With HSE06 ΔSCF on r²SCAN geometries, we obtain for an O atom (neighbours Ga at 1.84 Å (which has 4 O), Ga at 1.86 Å (5 O), In at 2.16 Å (5 O); 2.59 Å from the defect) at interstitial H (charge -1; as H on metal; nearest metals Zn at 1.7 Å, In at 1.9 Å, Zn at 2.7 Å, In at 2.9 Å and Ga at 3.3 Å) in amorphous InGaZnO4 (remark: not checked against measurements; a learned potential made the glass; usually not the lowest form at this charge; includes a lasting rearrangement of the glass; without the cell's charged background, about 0.2 eV higher per unit of positive charge) an O 1s XPS binding energy shift vs. the mean over O atoms in the defect-free film of 0.48 eV.